{"compound": "TiSiO4", "space_group": "P2/c", "method": "DFT-PBEsol", "shortest interatomic distance [Å]": 1.784}
{"compound": "(11-20)-oriented ordered Sn0.25Si0.25Ge0.5 surface", "space_group": "P3m1, trigonal", "system": "6.2 Å thick hydrogen-passivated film", "method": "DFT-PBE", "valence band maximum below the vacuum level [eV]": 5.0}
{"compound": "ZrCuSiAs", "space_group": "P4/nmm", "system": "neutral Cu vacancy, 32-atom cell, from the pure elements", "method": "DFT (LDA)", "remark": "doubtful: it includes the strain energy of another functional's geometry", "defect formation energy [eV]": 0.3}
{"compound": "Mo3VS2Te6", "space_group": "Pmm2", "system": "Bi substituting for Te (next to 2 Mo and 1 V), 8.33% Bi", "method": "rev-vdW-DF2", "lattice parameter along the a axis [Å]": 3.420, "b-axis lattice constant [Å]": 14.03, "c-axis length [Å]": 5.893, "average distance from the impurity site to the 3 nearest atoms [Å]": 2.888, "relative variation of the volume per atom [%]": 0.337}
{"compound": "YSc2InN4", "space_group": "R3m, rhombohedral", "system": "V_Y⁰ center, 32-atom supercell", "method": "PBE0+D3(BJ)", "remark": "doubtful: the moment doesn't fit the electron count, so bands are partly filled on this k-mesh", "calculated largest eigenvalue gap in the neighborhood of the Fermi level [eV]": 1.462, "calculated highest occupied to lowest unoccupied eigenvalue gap [eV]": 0.000, "total spin magnetic moment of the cell [μ_B]": 1.75, "maximum spin magnetic moment on a single atom [μ_B]": 0.415}
{"compound": "(0001)-oriented ordered Sn0.5Ge0.5 surface", "space_group": "P-6m2, hexagonal", "system": "21.6 Å thick hydrogen-passivated film", "method": "DFT-PBE", "N(E) within ~0.2 eV of EF [states/eV per atom]": 0.032, "surface formation energy with respect to the bulk and H2 molecules [J m-2]": 0.402}
{"compound": "VSnS3Se", "space_group": "P21/m", "system": "sheet, 2 layers", "method": "revPBE", "net magnetization [Bohr magnetons per atom]": 0.1}
{"compound": "L10 CoPt", "space_group": "P4/mmm, tetragonal", "system": "V_Pt⁰ center, 32-atom supercell", "method": "DFT-PBEsol", "N(E) within ~0.4 eV of EF [states/eV per atom]": 1.194, "spin polarization around the Fermi energy [%]": -61.95, "total spin magnetic moment of the cell [μ_B]": 36.73, "maximum spin magnetic moment on a single atom [μ_B]": 1.990}
{"compound": "BeFeNiSi", "space_group": "F-43m", "method": "DFT-PBEsol", "C44 [GPa]": 161.2, "ν (Hill average)": 0.283, "vL (polycrystal) [km s⁻¹]": 7.696, "speed of sound (shear waves, polycrystal) [km s⁻¹]": 4.234, "elastic-constant Debye temperature TD [K]": 661.9}
{"compound": "cubic tin telluride", "method": "DFT-PBE", "compression modulus [GPa]": 41, "experiment": "bulk modulus = 43.5 GPa (cubic, 300 K)"}
{"compound": "Sr3InN3", "space_group": "P63/m, hexagonal", "method": "PW91", "calculated band gap Eg [eV]": 0.4}
{"compound": "HfWN2", "space_group": "P-3m1, trigonal", "method": "DFT-PBEsol", "lattice parameter along the a axis [Å]": 2.909, "c-axis length [Å]": 5.841, "D_calc [g/cm^3]": 15.14, "avg. NN distance rNN [Å]": 2.208, "shortest interatomic distance [Å]": 2.189}
{"compound": "(101)-oriented cupric oxide surface", "space_group": "P42/mmc, tetragonal", "system": "10.3-Å-thick slab", "method": "PW91", "calculated band gap Eg [eV]": 0.0}
{"compound": "(010)-oriented ordered In0.5Ga0.5Sb surface", "space_group": "Cm, monoclinic", "system": "11.4-Å-thick slab", "method": "DFT-r2SCAN", "remark": "doubtful", "N(E) within ~0.2 eV of EF [states/eV per atom]": 0.373}
{"compound": "(010)-oriented InAlO3 surface", "space_group": "Cc, monoclinic", "system": "6.1-Å-thick slab", "method": "PBE+D3", "remark": "doubtful: it includes the strain energy of another functional's geometry", "surface energy σ [J m-2]": 1.3}
{"compound": "ordered InSe0.5S0.5", "space_group": "P-3m1, trigonal", "system": "nanosheet, 1-layer-thick film", "method": "PBEsol+D3", "remark": "doubtful", "EA [eV]": 4.5}
{"compound": "BeGeAs2", "space_group": "R3m", "system": "(11-20) surface, 7.6 Å film", "method": "revPBE", "valence band maximum below the vacuum level [eV]": 4.7}
{"compound": "HgP4", "space_group": "P21/c, monoclinic", "system": "S_P center (next to 2 P), 1-in-24 replacement", "method": "PET-MAD-S 1.6 (machine-learned potential)", "energy of substitution [eV]": 0.3}
{"compound": "(100)-oriented orthorhombic magnesium silicon nitride surface", "space_group": "Pna21, orthorhombic", "system": "5.3-Å-thick slab", "method": "AM05", "EA [eV]": 2.1}
{"compound": "WTe2", "system": "neutral W vacancy in a sheet, 36-atom cell", "method": "DFT-PBE", "thickness excluding van der Waals radii [Å]": 3.731, "mean outward relaxation of the nearest neighbours around the defect [Å]": -0.123, "displacement d_max of the most displaced host atom [Å]": 0.164}
{"compound": "ordered W0.25Mo0.75Te2", "space_group": "P-6m2, hexagonal", "system": "V_Te⁰ center (site 2 of 4), 36-atom supercell", "method": "rVV10", "total spin magnetic moment of the cell [μ_B]": 2, "maximum spin magnetic moment on a single atom [μ_B]": 0.460}
{"compound": "(0001)-oriented phenacite-type germanium nitride surface", "system": "6.2-Å-thick slab", "method": "HSE06@PBE", "valence band maximum below the vacuum level [eV]": 7.0}
{"compound": "Ga2BP3", "space_group": "Cc", "method": "DFT (LDA)", "cell volume per atom [Å3/atom]": 16}
{"compound": "Ga2S2Te", "space_group": "I41md", "system": "Zn substituting for Ga, 25% Zn", "method": "DFT-r2SCAN", "total spin magnetic moment of the cell [μ_B]": 0.984, "maximum spin magnetic moment on a single atom [μ_B]": 0.320}